First-principles data

- RuCu3Al8 (space group C2, No. 5): DFT (PBEsol) mean density of states in a window of roughly ±0.4 eV centred on E_F 0.392 states/eV per atom
- W2Mn3Si (space group P63/mmc, No. 194), uniaxial [0001] strain of -3.6%: SCAN mean density of states in a window of roughly ±0.4 eV centred on E_F 0.721 states/eV per atom, spin polarization around the Fermi energy 37.13 %, largest single-site spin moment (m_max) 1.657 μB
- Ge-II: RPBE mean density of states in a window of roughly ±0.4 eV centred on E_F 0.386 states/eV per atom
- HfZr2N3 (space group C2/m, No. 12), [100]–[010] shear strain: +6.75%: optB88-vdW mean density of states in a window of roughly ±0.4 eV centred on E_F 0.306 states/eV per atom
- ScTaAg2Ga2 (space group Pmc21, No. 26): DFT (PBEsol) mean density of states in a window of roughly ±0.4 eV centred on E_F 0.404 states/eV per atom
- HfZrNb2O8 (space group P-4m2, No. 115): MS2 (remark: doubtful: the average over energy may be far from the value at the Fermi level itself, and can even change the other way) mean density of states in a window of roughly ±0.4 eV centred on E_F 0.509 states/eV per atom
- NbTi2MoS8 (space group P-6m2, No. 187), uniaxial [11-20] strain of -0.8%: GFN1-xTB (tight binding) mean density of states in a window of roughly ±0.4 eV centred on E_F 0.607 states/eV per atom, strain energy per atom 0.322 meV per atom, stress along the uniaxial loading direction (positive for tension) -0.949 GPa
- SnMoS4 (space group P21/m, No. 11): PBE+D3(BJ) mean density of states in a window of roughly ±0.4 eV centred on E_F 0.262 states/eV per atom
- TaW2ZrS8 (space group Pmm2, No. 25): rev-vdW-DF2 mean density of states in a window of roughly ±0.4 eV centred on E_F 0.458 states/eV per atom
- AlB5As6 (space group Amm2, No. 38), pressure: 2 GPa: PW91 (remark: doubtful) mean density of states in a window of roughly ±0.4 eV centred on E_F 0.096 states/eV per atom
- InCuO (space group C2/m): DFT (LDA) mean density of states in a window of roughly ±0.4 eV centred on E_F 0.202 states/eV per atom
- Sb2PI (space group P3m1, No. 156), pressure: 3 GPa: r2SCAN+D3(BJ) mean density of states in a window of roughly ±0.4 eV centred on E_F 0.381 states/eV per atom
- TiNb2TaO8 (space group Pm, No. 6), -0.8% (010) biaxial strain: DFT (PBEsol) mean density of states in a window of roughly ±0.4 eV centred on E_F 0.519 states/eV per atom, strain energy per atom 1.790 meV per atom, average in-plane stress (tensile positive) -2.846 GPa
- Ti5TaC6 (space group C2/m, No. 12): DFT (PBEsol) mean density of states in a window of roughly ±0.4 eV centred on E_F 0.209 states/eV per atom
- TaNbCo4 (space group P-3m1), +2% biaxial strain in the (0001) plane: DFT (PBE) mean density of states in a window of roughly ±0.4 eV centred on E_F 1.478 states/eV per atom, spin polarization around the Fermi energy -11.35 %, largest single-site spin moment (m_max) 1.124 μB, strain energy per atom 10.83 meV per atom, average in-plane stress (tensile positive) 7.343 GPa
- TaRuS4 (space group P21/c, No. 14), pressure: 15 GPa: DFT (PBE) mean density of states in a window of roughly ±0.4 eV centred on E_F 0.441 states/eV per atom
- ZrTaNb4N6 (space group C2/m), +2% biaxial strain in the (100) plane: DFT (PBEsol) mean density of states in a window of roughly ±0.4 eV centred on E_F 0.332 states/eV per atom, strain energy per atom 12.10 meV per atom, average in-plane stress (tensile positive) 9.017 GPa
- CoSe (space group Cmcm, No. 63), -1% (001) biaxial strain: RPBE mean density of states in a window of roughly ±0.4 eV centred on E_F 0.875 states/eV per atom, largest single-site spin moment (m_max) 0.773 μB
- TiHf2NbO8 (space group Cmmm, No. 65), +2.4% (001) biaxial strain: DFT (PBEsol) (remark: doubtful) mean density of states in a window of roughly ±0.4 eV centred on E_F 0.302 states/eV per atom, spin polarization around the Fermi energy 45.76 %
- WTe3O12 (space group Pmm2): r2SCAN+rVV10 (remark: doubtful) mean density of states in a window of roughly ±0.4 eV centred on E_F 0.114 states/eV per atom
- filled skutterudite LaFe4Sb12: optB86b-vdW (remark: doubtful) mean density of states in a window of roughly ±0.4 eV centred on E_F 0.372 states/eV per atom, spin polarization around the Fermi energy -42.49 %
- AuCu3Sn4 (space group P-6m2, No. 187): DFT (PBEsol) mean density of states in a window of roughly ±0.4 eV centred on E_F 0.341 states/eV per atom
- Fe7Co5Ni2 (space group Cmmm, No. 65), [100]–[001] shear strain: +4.5%: DFT (PBE) mean density of states in a window of roughly ±0.4 eV centred on E_F 0.937 states/eV per atom, spin polarization around the Fermi energy -67.07 %, largest single-site spin moment (m_max) 2.797 μB, strain energy per atom 8.644 meV per atom, shear stress σ_s 5.340 GPa
- FeNiO2 (space group C2/m, No. 12): DFT (LDA) (remark: doubtful) mean density of states in a window of roughly ±0.4 eV centred on E_F 0.801 states/eV per atom